According to HSE06 hybrid DFT, a neutral zinc vacancy (VZn) in intermetallic SrZn2InGa (I4mm, #107) (25 atoms/cell) has a N(E) within ~0.4 eV of E_F of 0.349 states/eV per atom.

According to DFT (PBEsol), intermetallic CoCuAl12 (Cmmm, #65) has a V/N of 15 Å³/atom.

According to HSE06 hybrid DFT, a neutral zinc vacancy (VZn) in calcium zinc oxide (Ca3ZnO4) (Cmmm, #65) (32-site supercell, all Δμ = 0 relative to the elemental phases) (remark: doubtful: it includes the strain energy of another functional's geometry) has a formation energy E_f of 5.9 eV.

According to AM05, Al6As3PSb2 (Pm, #6) has a formation energy of -0.3 eV/atom.

At the DFT (PBEsol) level, the (100) surface plane of AsBaBiCaCd (Cmc21, #36) (4.6 Å thick layer) shows an electron affinity of 2.1 eV.

At the DFT (PBEsol) level, the (010) surface plane of magnesium hafnium zirconium nitride (Mg2HfZr3N6) (C2/m, #12) (4.8 Å thick layer) shows a surface formation energy of 2.6 J/m^2.

At the r2SCAN+rVV10 level, neutral silicon on the nickel site (SiNi) in hafnium nickel silicide (Hf2NiSi3) (Fmmm, #69) (36 atoms/cell) shows a N(E) within ~0.4 eV of E_F of 0.297 states/eV per atom.

According to r2SCAN meta-GGA, C4HgMnN4Se4 (P1, #1) has a largest atomic spin magnetic moment of 4.118 μ_B.

At the r2SCAN meta-GGA level, the (001) surface plane of intermetallic Ni5Cu6 (C2/m, #12) (10.7 Å thick layer) shows an average distance from each atom to its closest neighbor of 2.430 Å, a slab thickness between the outermost nuclei of 10.08 Å and a smallest interatomic separation of 2.396 Å.

At the TM level, a neutral Hf-on-Cu antisite in HfNiCuIn (P-3m1) (32-atom cell) shows a N(E) within ~0.4 eV of E_F of 0.564 states/eV per atom.

At the PBEsol+DMFT level, intermetallic TiNbWAl (P4mm, #99) shows a highest long-lived on-site d-electron moment in the paramagnetic (PM) phase of 0.088 μ_B, a maximum instantaneous local moment of a d shell of 1.740 μ_B and a mass enhancement factor of 1.083.

According to r2SCAN meta-GGA, palladium gold antimonide (Pd5Au2Sb) (I4/mmm, #139) has an a-axis lattice constant of 4.130 Å, a lattice parameter c of 15.16 Å, a mass density of 13.46 g/cm3, an average distance from each atom to its closest neighbor of 2.784 Å and a smallest interatomic separation of 2.771 Å.

At the DFT (PBEsol) level, the (100) surface plane of lanthanum silver oxide (LaAgO) (P4/nmm, #129) (12.0 Å thick layer) (remark: doubtful) shows an electron work function of 2.3 eV.

According to DFT (PBEsol), Al4AsInP4 (Imm2, #44) (remark: doubtful) has an average electron effective mass of 0.34 m_e.

According to SevenNet-l3i5+D3(BJ) (machine-learned potential), rubidium palladium selenide (Rb2PdSe2) (Immm, #71) has a modulus of rigidity (Hill average) of 13.17 GPa, an aggregate Young's modulus Y (VRH) of 34.43 GPa, a polycrystalline Poisson's ratio ν (Hill average) of 0.307, a longitudinal wave speed c_L in a polycrystal of 3.075 km s⁻¹, an isotropic aggregate V_S of 1.623 km s⁻¹ and a θ_D from the mean sound velocity of 176.0 K.

According to HISS, Al6P5Sb (C2, #5) has a calculated band gap of 2.1 eV.